{"compound": "tetragonal CoCu2", "space_group": "I4/mmm, no. 139", "system": "under biaxial strain of +1% in the (110) plane", "method": "vdW-DF-cx", "mean atomic volume [A^3/atom]": 11.2}